Computed values

hybrid DFT (HSE06) gives neutral interstitial K (K_{i}) in TlSe-type KInS2 [I4/mcm] (supercell size: 32 atoms, reference: pure elements) (remark: doubtful: it includes the strain energy of another functional's geometry) a formation enthalpy of 2.69 eV.
DFT (r2SCAN) predicts that a neutral Ta monovacancy (V_{Ta}) in rhombohedral YTa2Ni9 intermetallic [R-3m] (supercell size: 36 atoms, reference: pure elements) has a formation enthalpy of 2.47 eV.